Computed values

Co$_3$NiF$_4$Br$_4$ in Cm was studied in HISS, where its net spin moment equals 0.9 Bohr magnetons per atom.

Within LDA (VWN), Mg$_2$ZrIn in P4/mmm (remark: doubtful) is found to have a mean magnitude of the group velocity on the Fermi surface of 4.065 10⁵ m/s.

Tl$_2$CdGeS$_4$ in I-42m was studied in PET-MAD-S 1.6 (machine-learned potential), where its lowest ω$_{opt}$(Γ) (< 0 if imaginary) equals 15.71 cm-1.

SrPd$_2$Ga$_3$ in P6/mmm was studied in PBEsol, where its lowest ω$_{opt}$(Γ) (< 0 if imaginary) equals 77.72 cm-1, its phonon-limited basal-plane resistivity at 300 K equals 28.04 μΩ·cm, its phonon contribution to the c-axis resistivity at 300 K equals 23.53 μΩ·cm, its electron-phonon coupling parameter equals 0.742 and its electronic mean free path at T = 300 K equals 4.784 nm.

CdCuOS in P4/nmm (-0.75% biaxial strain in the (100) plane) was studied in SevenNet-0 (machine-learned potential), where its elastic strain energy equals 0.592 meV per atom and its mean in-plane stress σ$_∥$ (positive = tensile) equals -0.800 GPa.

Within optB86b-vdW, In$_2$Al$_2$SeTe$_3$ in P3m1 (remark: doubtful: it includes the strain energy of another functional's geometry) is found to have a ΔE$_f$ of -0.4 eV/atom.

Ag5Cu3 in P4/mmm was studied in HSE06 (remark: doubtful: it includes the strain energy of another functional's geometry), where its ΔE$_f$ equals 0.1 eV/atom.

Within HSE06, AuCu$_4$Sn$_3$ in Pmm2 is found to have a ΔE$_f$ of 0.0 eV/atom.